According to r²SCAN, Ca2I3Br (C2/m) has a mean separation ⟨d⟩ between bromine and its 3 closest neighbors of 2.946 angstrom and a mean separation ⟨d⟩ between iodine and its 3 closest neighbors of 3.137 angstrom. According to PBE+D3(BJ), Br3 Cl1 Mg1 Zn1 (P-1) has a mean separation ⟨d⟩ between bromine and its 3 closest neighbors of 2.635 angstrom. According to PBE+D3(BJ), Br2 Cd3 Cl4 (P-1) has a mean separation ⟨d⟩ between bromine and its 3 closest neighbors of 2.772 angstrom.